[a photovoltaic cell's simulation (drift-diffusion, with HSE06's gap and AMSET on r²SCAN's bands)] cubic sodium bismuth oxide (Na₃BiO₃) (I-43m): PCE under solar illumination = 0 %